DFT results

According to GGA-PBEsol, TaNbAgCo3 in R3m (remark: doubtful: the average over energy may be far from the value at the Fermi level itself, and can even change the other way) has a density of states within about 0.2 eV of the Fermi level of 1.220 states/eV per atom.

At the AM05 level, SrLa3Te4 in Cmmm shows a density of states within about 0.2 eV of the Fermi level of 0.585 states/eV per atom.

At the vdW-DF level, CuP2WSe6 in C2 (remark: doubtful: a missing or small moment may come from starting with too little spin, or none) shows a density of states within about 0.2 eV of the Fermi level of 0.583 states/eV per atom.

At the GGA-PBEsol level, Ta6Mo in I4/mmm ((110) biaxial strain, ε = -3%) shows a density of states within about 0.2 eV of the Fermi level of 1.128 states/eV per atom, an energy relative to the unstrained cell of 30.68 meV/atom and a mean in-plane stress, positive in tension of -10.42 GPa.

According to GGA-PBEsol, Ti3Fe4 in I4/mmm (in the Mn3Fe4 lattice) has a density of states within about 0.2 eV of the Fermi level of 1.000 states/eV per atom, a spin polarisation near the Fermi level of 18.97 % and a largest spin moment on one atom of 1.507 μB.

At the HSE level, Mn2CoPt2Ni in P4mm (remark: not the ground state; doubtful: the cell isn't fully relaxed) shows a density of states within about 0.2 eV of the Fermi level of 0.198 states/eV per atom, a spin polarisation near the Fermi level of 29.26 % and a largest spin moment on one atom of 4.358 μB.

At the AM05 level, a free-standing 2D crystal of molybdenum(IV) telluride shows a density of states within about 0.2 eV of the Fermi level of 0.222 states/eV per atom.

At the r²SCAN level, Fe5NiSi2 in P-4m2 shows a density of states within about 0.2 eV of the Fermi level of 0.573 states/eV per atom, a spin polarisation near the Fermi level of -31.84 % and a largest spin moment on one atom of 2.726 μB.

According to r²SCAN, La5P4Sb in Immm (on the lattice of La5As4Sb) has a density of states within about 0.2 eV of the Fermi level of 0.043 states/eV per atom.

According to AM05, CoCuAl2 in I4/mmm (+2% uniaxial strain along [110]) has a density of states within about 0.2 eV of the Fermi level of 0.486 states/eV per atom.

At the r²SCAN level, Sc5GeTe4 in I4/m (shear strain of +1.5% between the [100] and [001] directions) shows a density of states within about 0.2 eV of the Fermi level of 0.613 states/eV per atom, an energy relative to the unstrained cell of 0.516 meV/atom and a shear stress of 0.441 GPa.

According to GGA-PBEsol, Hf2PdSi2 in C2/m (on the lattice of Hf2CoSi2) has a density of states within about 0.2 eV of the Fermi level of 0.405 states/eV per atom.

According to SCAN, epsilon carbide (Fe3C) (biaxially strained by -2.25% in the (0001) plane, cell otherwise fixed) has a density of states within about 0.2 eV of the Fermi level of 0.523 states/eV per atom, a spin polarisation near the Fermi level of -25.41 % and a largest spin moment on one atom of 2.239 μB.

According to r²SCAN+rVV10, Zr6RuRh in I4/mmm (-3.6% biaxial strain in the (001) plane) has a density of states within about 0.2 eV of the Fermi level of 0.920 states/eV per atom, an energy relative to the unstrained cell of 31.75 meV/atom and a mean in-plane stress, positive in tension of -6.636 GPa.

At the MS2 level, Cd3BeS3Se in P4/mmm shows a density of states within about 0.2 eV of the Fermi level of 0.084 states/eV per atom.

According to vdW-DF2, Zr6GeP2 in P-62m has a density of states within about 0.2 eV of the Fermi level of 0.317 states/eV per atom.

According to r²SCAN, AgCuPS4 in I-4 (-0.75% biaxial strain in the (001) plane) has a density of states within about 0.2 eV of the Fermi level of 0.667 states/eV per atom, an energy relative to the unstrained cell of 0.342 meV/atom and a mean in-plane stress, positive in tension of -0.266 GPa.

According to GGA-PBEsol, TiMoCo6 in P-6m2 (at a pressure of 8 GPa) has a density of states within about 0.2 eV of the Fermi level of 0.890 states/eV per atom.

According to OFR2, HfSc2Pt2Ag3 in Amm2 has a density of states within about 0.2 eV of the Fermi level of 0.580 states/eV per atom.

According to r²SCAN+rVV10, Co7Ag in Fm-3m has a density of states within about 0.2 eV of the Fermi level of 0.934 states/eV per atom, a spin polarisation near the Fermi level of -68.37 % and a largest spin moment on one atom of 1.955 μB.

According to LDA, ScNiCoGe in F-43m (at a pressure of 15 GPa) has a density of states within about 0.2 eV of the Fermi level of 0.781 states/eV per atom and a mean Fermi velocity of 3.073 10⁵ m/s.

At the GGA-PBEsol level, CuGe2As3 in Imm2 (remark: doubtful: the average over energy may be far from the value at the Fermi level itself, and can even change the other way) shows a density of states within about 0.2 eV of the Fermi level of 0.117 states/eV per atom.

At the rev-vdW-DF2 level, In3GeN in Pm-3m (at a pressure of 12 GPa) shows a density of states within about 0.2 eV of the Fermi level of 0.205 states/eV per atom.

At the r²SCAN level, Bi5As4Te in Immm (at a pressure of 1 GPa) shows a density of states within about 0.2 eV of the Fermi level of 0.357 states/eV per atom.